First-principles data

According to r2SCAN-D4//ωB97X-D3(BJ), the gas-phase dissociative electron attachment e⁻ + 2-C4F6 → CF3CCCF2 + F⁻ (parent molecule: hexafluoro-2-butyne) (remark: not checked against measurements) has a thermodynamic threshold (T = 0 K) of 1.34 eV. At the PBE0-D3(BJ) level, the gas-phase reaction [Mg(OMe)2]2 → 2 Mg(OMe)2 (remark: not checked against measurements) shows an enthalpy change of dissociation at 298 K of 277.5 kJ mol⁻¹ and a ΔS_rxn at 298 K and 1 bar of 129 J/(mol K). According to r2SCAN ΔSCF on HSE06 geometries, the mean line of the regular Si atoms inside the amorphous SiO2 on the channel's upper face in a stack of Hf0.5Zr0.5O2/SiO2 on Si(001) (remark: one small model of the interface; the frozen core made Si's shifts 12% too large in test molecules; includes this model's interface dipole) has a Si 2p core-level shift with respect to the mean binding energy in the silicon interior of 3.81 eV. At the r2SCAN on r2SCAN+rVV10 geometries level, a surface O atom (bonded to H and 2 Al; level with the adsorbate-free surface's top heavy atom) beside reacted HCl (split into Cl (on Al) and H (on O)) on clean a-Al₂O₃ slab (coverage 0.90 per nm²) (remark: one small patch, and a learned potential made the glass; other products may be lower) shows a net Bader charge of the oxygen atom in the ground state of -1.51 e and a Bader charge of O with the core hole (hole charge included) of -0.88 e. According to DFT-r2SCAN, a Si dangling bond (backed by three N) with added Cl near the interface of SiO2 on Si3N4 (2.0 Å into the amorphous Si3N4 from interface 1) (remark: one site in one model; the site was built around H, so may be tight; a lower structure may be missing; not checked against measurements) has a detachment energy of chlorine as a free atom, with the charge state staying at 0 of 4.62 eV, a Cl binding energy with EF at the valence band edge of a-Si₃N₄ (free-atom reference, positive = bound) of 4.21 eV, an energy gain on capture of a free Cl atom (positive if bound), Fermi level at the centre of the a-Si₃N₄ gap of 4.62 eV and an energy required to remove the Cl atom to a free atom, with the Fermi level at the CBM of amorphous Si₃N₄ of 3.28 eV. At the harmonic transition-state theory on rev-vdW-DF2 level, HCOOH* + I* → HCOO* + HI* on Mo(110) (remark: this method missed its lab check on barriers) shows a log10 of the forward rate coefficient in s⁻¹ per surface site at 200 °C, for unit coverages of the reactants of 0.4, a log10 of the forward rate coefficient in s⁻¹ per surface site at 300 °C, for unit coverages of the reactants of 2.6, a log10 of the forward rate coefficient in s⁻¹ per surface site at 400 °C, for unit coverages of the reactants of 4.1 and a log10 of the reverse rate constant in s⁻¹ at 300 °C, per site at unit coverages of 12.5. According to rev-vdW-DF2, adsorbed SiHCl₂ on the Si-terminated (011) facet of IrSi (axes chosen so that b < a < c) (remark: some starts fell apart, so it may be short-lived) has a net Bader charge of the adsorbate of 0.33 e, a Δφ on adsorption at 1.57 nm² per adsorbate of -0.04 eV and a wavenumber of the stiffest harmonic adsorbate mode of 1524 cm^-1. According to DFT-r2SCAN, Co-for-Ir substitution at the Σ5 (310)[001] symmetric tilt grain boundary in IrAl of CsCl type (most stable site, one solute atom per 0.85 nm²) has a d_min(Co-Al) at the Co solute of 2.46 Å, a d_min(Co-Ir) at the Co solute of 2.91 Å, a Bader charge on the Co solute atom of -0.98 e, a Hirshfeld magnetic moment of the Co solute of 1.29 μB and a Voronoi volume of the Co solute of 12.9 Å³. At the DFT-r2SCAN level, the complex formed by a H interstitial and a vacant In site in CuAu-type InGaAs₂ (In and Ga in alternate (001) planes (the real alloy is mostly random), charge -2) (remark: such values missed their lab check, which had only other elements; one k-point can split like atoms by about 0.3 eV) shows a Ga 2p ΔBE (initial state, defective minus perfect crystal, 2-atom average at 3.7 Å from the defect center) of -0.34 eV, an initial-state shift in In 3d core-electron binding energy (ΔCEBE) from its perfect-crystal value, for a single atom 3.7 Å from the defect center of -0.28 eV, a Ga 2p ΔBE (initial state, defective minus perfect crystal, 2-atom average at 4.0 Å from the defect center) of -0.55 eV, an In 3d ΔBE (initial state, defective minus perfect crystal, 2-atom average at 4.0 Å from the defect center) of -0.49 eV, a Ga 2p ΔBE (initial state, defective minus perfect crystal, 2-atom average at 4.2 Å from the defect center) of -0.56 eV and an initial-state shift in In 3d core-electron binding energy (ΔCEBE) from its perfect-crystal value, for a single atom 4.4 Å from the defect center of -0.50 eV. According to DFT-r2SCAN, the complex formed by a vacant N site and Ge on the Si site in β-trisilicon tetranitride (P6₃/m, #176) (on the N site with 3 Si neighbours at a mean 1.74 Å, net spin 0 μB at charge -1 and 1 μB at charge -2, in a metastable form at charge -1) has a generalized coordinate change ΔQ, charge states -1/-2 of 2.01 amu^½ Å and a maximum ionic displacement between the -1 and -2 charge states of 0.20 Å. According to r2SCAN+rVV10, atomic F on H/Si(100)-(2×1) with a single H bonded to every dimer atom (coverage 0.85 per nm²) (remark: a bond of the surface opens) has a deformation energy of the substrate of 2.07 eV, a ΔE_int of the deformed adsorbate and slab of -5.83 eV, a dispersion component of the adsorption energy from the nonlocal correlation functional of -0.06 eV, a ΔZPE_ads of 0.06 eV and a maximum adsorbate vibrational wavenumber (harmonic approximation) of 805 cm^-1. At the r2SCAN ΔSCF level, an O atom (bonded to 1 Al at 1.84 Å and 2 Hf at 2.02 to 2.15 Å; bonded to the added Al; 4.1 Å into the monoclinic HfO2(010) from the electrode's outer plane) at Al on Hf's site (3.3 Å into the monoclinic HfO2(010) from the electrode's outer plane) in a stack of m-HfO₂(010) with TiN(001) top and bottom electrodes and 3.7 additional O atoms per nm² (remark: atoms' shifts narrowly missed their lab check; one small model of the interface) shows an O 1s core-level shift (CLS) referenced to the same atom in the defect-free cell of -0.05 eV. According to DFT-HSE06, F at a substitutional site in cubic diamond (carbon) (charge -2, spin 1/2, about Cs symmetry, nucleus: C with 4 C at 1.48 to 1.56 Å, 1.48 Å from the atom with the most spin, mean of 2 alike) has a ¹³C isotropic hyperfine parameter a_iso of -23.4 MHz, an anisotropic ¹³C HFC A_aniso (A∥ = A_iso + 2A_aniso) of 0.97 MHz, a spin density integrated over the atom's Voronoi cell of -0.007 electrons, a net s-electron spin within the atom's projector augmented-wave sphere of -0.004 electrons and a site-projected net spin of p character (PAW sphere) of -0.016 electrons. At the transition-state theory on optB88-vdW//r2SCAN+rVV10 level, the reaction O-H* + Ru(tmm)(CO)3 → O-Ru(CO)3(tmm·H)* (Ru(tmm)(CO)3 = tricarbonyl(trimethylenemethane)ruthenium) at a full inhibitor layer of (dimethylamino)trimethylsilane (bound by SiMe3(NMe2) + H* → SiC3H9* + C2H7N; 3.9 per nm²), less one molecule per cell, on amorphous Ta₂O₅ with 4.7 OH per 100 Å² of surface (1.27 nm² cell, gas at 10 Pa) (remark: not checked against measurements; one patch of a glass that a learned potential made; the slab has a lower form; with estimated vibrations) shows a decadic logarithm of the rate coefficient in s⁻¹ for reaction out of the adsorbed state at 250 °C of -3.9. According to ωB97M-V//ωB97X-D3(BJ), the gas-phase dissociative electron attachment e⁻ + Ta(NtBu)F3 → Ta(NtBu)F2⁻ + F (remark: not checked against measurements) has a thermodynamic threshold (T = 0 K) of 5.01 eV. According to r2SCAN-D4//ωB97X-D3(BJ), the electron-induced loss of a singly charged chlorine cation from gas-phase ZnCl(OSiH₃) leaving neutral Zn(OSiH₃) and 2 free electrons (remark: not checked against measurements) has a thermodynamic threshold (T = 0 K) of 17.45 eV. At the HSE06 (relaxed in HSE06) level, one absorbed water molecule (undissociated or split into a hydroxyl pair) in an amorphous oxide with cation ratio In:Ga:Zn = 3:1:1 (at a site beside a void where it rests at charge 0 as two hydroxyls, with O bonded to Zn at 2.05 Å, In at 2.10 Å, In at 2.53 Å, and O bonded to In at 2.19 Å, In at 2.22 Å, In at 2.33 Å) (remark: a learned potential made the glass; not checked against measurements, and a related check on crystals missed; one site in one model) shows an energy of two hydroxyls relative to the intact molecule of -0.58 eV. At the r2SCAN+rVV10 level, NH on clean TiN(100) (coverage 0.86 per nm², intact) (remark: this method missed its lab check; the program warned about an electronic state; a bond of the surface opens) shows an electronic adsorption energy ΔE_ads, exothermic negative of -3.97 eV. According to r2SCAN-D4//ωB97X-D3(BJ), the gas-phase dissociative electron attachment e⁻ + isoprene → CH2CHC(CH2)2 + H⁻ (parent molecule: 2-methyl-1,3-butadiene) (remark: not checked against measurements) has a thermodynamic threshold (T = 0 K) of 2.90 eV. At the DFT (LDA) level, Gd-substituted wurtzite GaN (8.33% cation-site substitution) ((0001) film at +2% biaxial strain, one quasi-random Ga44Gd4N48 cell, uniform polarization reversal through the layered hexagonal structure) (remark: not checked against measurements) shows a barrier height for polarization switching of 417.5 meV per formula unit and an end-point energy difference of the switching path (final minus initial) at fixed dopant arrangement of 0.4 meV per formula unit. At the DD-r2SCAN level, the complex formed by Si on the Ga site and N on the O site in indium gallium zinc oxide (P2/m, #10) (with its cations ordered, in its lowest form at each charge) (remark: the supercell may bias an open shell's anisotropy; not checked against measurements) shows a lowest eigenvalue of the elastic dipole tensor in charge state +1, with the Fermi level at the VBM (positive for lattice expansion) of -6.1 eV, an intermediate principal value of the elastic dipole tensor (positive = expansive) for charge state +1, Fermi level at the VBM of -3.3 eV and a highest principal component of the elastic dipole tensor, P_max (charge state +1, Fermi level at the valence band maximum, positive for expansion of the host) of 5.0 eV. According to rev-vdW-DF2//r2SCAN+rVV10, the reaction O-H* + Hf(NMe2)4 → O-Hf(NMe2)3* + HNMe2 (first ligand exchange) on hydroxyl-terminated β-Ga₂O₃(010), 5.8 terminal OH and 5.8 bridging OH per nm² (1.37 nm² cell) (remark: r2SCAN+rVV10 missed its lab check on barriers; a barrierless path may exist; a lower path may exist; other bonds change too) has an activation barrier from the start of the path of 0.15 eV, a relative energy of the transition state (zero = separated reactants) of -1.37 eV, a reverse barrier from the adsorbed products of 0.86 eV and an overall barrier height, largest energy difference between any state and a later, higher one, counting desorption of 0.82 eV. At the B2GP-PLYP-D3(BJ)//ωB97X-D3(BJ) level, the gas-phase ion-pair formation e⁻ + BCl(NH2)2 → BCl(NH2)⁺ + NH2⁻ + e⁻ (remark: not checked against measurements) shows a thermodynamic threshold (T = 0 K) of 11.60 eV. According to BEEF-vdW on rev-vdW-DF2 geometries, an ordered monolayer of the thiol C4H10S (R-SH → RS* + H*, R = butyl, H* on a surface anion) on bare rutile TiO2(110) (2.61 molecules per nm², 1 per cell) (remark: not checked against measurements; sensitive to the slab's thickness) has an energy of reaction per attached molecule starting from the unfunctionalised substrate and the gas (negative if downhill) of -0.65 eV.